r²SCAN+rVV10 predicts that tetragonal ThGeTe in I4/mmm has a crystal density of 8.84 g cm⁻³, a ΔE vs. competing phases of 9 meV/atom, an atomization energy per atom of 5.46 eV per atom and a DOS at E_F of 0.20 per eV per atom. When ThGeTe (tetragonal) is measured, the density is 8.97 g/cm³ (powder, X-ray density).